Calculated properties

Q: What does HSE06 with independent particles, at long wavelengths give for thortveitite-type indium disilicate (wavelength: 589)?
A: The n(0) (HSE06, IPA) is 1.72 and the static birefringence Δn (HSE06, IPA) is 0.059.

Q: What does HSE06 with independent particles, at long wavelengths give for copper magnesium tin selenide (Cu2MgSnSe4) (space group I-42m) (wavelength: 248)?
A: The n(0) (HSE06, IPA) is 2.62 and the static birefringence Δn (HSE06, IPA) is 0.104.

Task: estimate the HSE06 with independent particles, at long wavelengths result for ordered Mg0.25Zn0.75Se (space group I-42m) (wavelength: 589).
Answer: n(0) (HSE06, IPA) 2.31 and static birefringence Δn (HSE06, IPA) 0.000

Task: estimate the HSE06 with independent particles, at long wavelengths result for Ag3Ga3SiSe8 (space group P-4) (wavelength: 589).
Answer: n(0) (HSE06, IPA) 2.51 and static birefringence Δn (HSE06, IPA) 0.045

Q: What does HSE06 with independent particles, at long wavelengths give for In2TeS2 (space group Cc) (wavelength: 248)?
A: The n(0) (HSE06, IPA) is 2.56 and the static birefringence Δn (HSE06, IPA) is 0.195.

Task: estimate the HSE06 with independent particles, at long wavelengths result for gadolinium oxynitrate (GdO(NO3)) (space group P-421m) (wavelength: 193).
Answer: n(0) (HSE06, IPA) 1.70 and static birefringence Δn (HSE06, IPA) 0.103

Task: estimate the HSE06 with independent particles, at long wavelengths result for GdSF (space group P4/nmm) (wavelength: 248).
Answer: n(0) (HSE06, IPA) 2.27 and static birefringence Δn (HSE06, IPA) 0.176

Q: What does HSE06 with independent particles, at long wavelengths give for Sc2SnTe4 (space group C2/m) (wavelength: 193)?
A: The n(0) (HSE06, IPA) is 3.34 and the static birefringence Δn (HSE06, IPA) is 0.087.

Task: estimate the HSE06 with independent particles, at long wavelengths result for BaGa2As2 (space group P21/c) (wavelength: 589).
Answer: n(0) (HSE06, IPA) 3.305 and static birefringence Δn (HSE06, IPA) 0.202

Q: What does HSE06 with independent particles, at long wavelengths give for Y3AlO6 (space group Cmc21) (wavelength: 589)?
A: The n(0) (HSE06, IPA) is 1.837 and the static birefringence Δn (HSE06, IPA) is 0.016.

Task: estimate the HSE06 with independent particles, at long wavelengths result for YAlN2 (space group Pna21) (wavelength: 589).
Answer: n(0) (HSE06, IPA) 2.20 and static birefringence Δn (HSE06, IPA) 0.044